With optB88-vdW//r2SCAN+rVV10, we obtain for benzotriazole adsorbed on bare W(110) (1.13 nm² cell) (remark: not checked against measurements) a molecular adsorption energy, E(surface + molecule) − E(surface) − E(molecule) of -3.42 eV.
With HSE06-D3(BJ)//r2SCAN+rVV10, we obtain for hexafluoroacetylacetone (enol) adsorbed on SiOCH model surface of methylated a-SiO2 (2.8 Si-CH3/nm², 1.4 OH/nm²) (1.45 nm² cell) (remark: not checked against measurements; one patch of a glass that a learned potential made; the slab may have a lower form) a molecular adsorption energy, E(surface + molecule) − E(surface) − E(molecule) of -0.78 eV.
With optB88-vdW//r2SCAN+rVV10, we obtain for RuO4 adsorbed on a full inhibitor layer of pyridine (bound by pyridine → C5H4N* + ½ H2; 4.5 per nm²) on clean TiN(100) surface (1.78 nm² cell) (remark: not checked against measurements; its electronic state is in doubt; the adsorbed precursor is ionized, so this holds only at about one per cell) a molecular adsorption energy, E(surface + molecule) − E(surface) − E(molecule) of -1.63 eV.
Calculations on H2 adsorbed on amorphous Al2O3 with 7.2 OH per nm², carrying the product of MoF6 → MoF5* + F* (with one of the surface's O pulled off it and onto the Mo in the product's settled form, so that the unit has no bond to the surface) (1.11 nm² cell) with r2SCAN+rVV10 (remark: not checked against measurements; one patch of a glass that a learned potential made; the precursor's own reaction is doubtful; the slab has a lower form) yield a molecular adsorption energy, E(surface + molecule) − E(surface) − E(molecule) of -0.11 eV.
With optB88-vdW//r2SCAN+rVV10, we obtain for TaCl5 adsorbed on bare ruthenium(0001) (1.01 nm² cell) (remark: not checked against measurements) a molecular adsorption energy, E(surface + molecule) − E(surface) − E(molecule) of -3.35 eV.
Calculations on (cyclopentadienyl)tris(dimethylamido)hafnium adsorbed on a full inhibitor layer of 2,2,6,6-tetramethyl-3,5-heptanedione (enol) (bound by Hthd → C11H19O2* + ½ H2; 1.3 per nm²) on bare copper(111) (1.48 nm² cell) with rev-vdW-DF2//r2SCAN+rVV10 (remark: not checked against measurements; the inhibitors move aside, over an unknown barrier) yield a molecular adsorption energy, E(surface + molecule) − E(surface) − E(molecule) of -0.78 eV.
With HSE06-D3(BJ)//r2SCAN+rVV10, we obtain for HfCl4 adsorbed on a full inhibitor layer of butylamine (bound by BuNH2 → C4H11N*; 1.7 per nm²) on amorphous Si3N4 with 4.3 NH2 and 4.3 NH per nm² (1.16 nm² cell) (remark: not checked against measurements; one patch of a glass that a learned potential made; the slab has a lower form) a molecular adsorption energy, E(surface + molecule) − E(surface) − E(molecule) of -2.59 eV.
With HSE06-D3(BJ)//r2SCAN+rVV10, we obtain for (cyclopentadienyl)tris(dimethylamido)hafnium adsorbed on a full inhibitor layer of ethanol (bound by EtOH + OH* → C2H5O* + H2O; 5.9 per nm²), less one molecule per cell, on amorphous HfO2 with 6.7 OH/nm² (1.19 nm² cell) (remark: not checked against measurements; one patch of a glass that a learned potential made) a molecular adsorption energy, E(surface + molecule) − E(surface) − E(molecule) of -1.01 eV.
Calculations on butyl(dimethylamino)dimethylsilane adsorbed on bare Mo(110) (1.12 nm² cell) with optB88-vdW//r2SCAN+rVV10 (remark: not checked against measurements; crowded by its periodic images) yield a molecular adsorption energy, E(surface + molecule) − E(surface) − E(molecule) of -1.51 eV.
With optB88-vdW//r2SCAN+rVV10, we obtain for HfCl4 adsorbed on a full inhibitor layer of bis(dimethylamino)dimethylsilane (bound by SiMe2(NMe2)2 → SiC6H17N2* + ½ H2; 1.2 per nm²), less one molecule per cell, on bare platinum(111) (1.67 nm² cell) (remark: not checked against measurements; a better pose may have been missed) a molecular adsorption energy, E(surface + molecule) − E(surface) − E(molecule) of -2.08 eV.
Calculations on MoOCl4 adsorbed on Si(100)-(2×1):H with one H per dimer atom (1.18 nm² cell) with rev-vdW-DF2//r2SCAN+rVV10 (remark: not checked against measurements; an electron probably moves on adsorption) yield a molecular adsorption energy, E(surface + molecule) − E(surface) − E(molecule) of -0.74 eV.
With optB88-vdW//r2SCAN+rVV10, we obtain for tricarbonyl(trimethylenemethane)ruthenium adsorbed on a full inhibitor layer of butanethiol (bound by BuSH + OH* → C4H9S* + H2O; 3.0 per nm²) on hydroxylated monoclinic ZrO2(-111), with 4.5 bridging OH per nm² (1.33 nm² cell) (remark: not checked against measurements; includes a rearrangement of the surface) a molecular adsorption energy, E(surface + molecule) − E(surface) − E(molecule) of -0.95 eV.